Calculated properties

1. AlP (F-43m) with Zn on 1.56% of the Al sites (3.8×10²⁰ cm⁻³), periodic array of neutral dopants, at the undoped r2SCAN lattice, site symmetry -43m: r²SCAN (remark: not checked against measurements) mean radius R1 of the first coordination shell of Zn 2.374 Å, Zn displacement from the substitutional site 0.00 Å, mean bond distance between the atom to be replaced and its first neighbours in the perfect host crystal 2.372 Å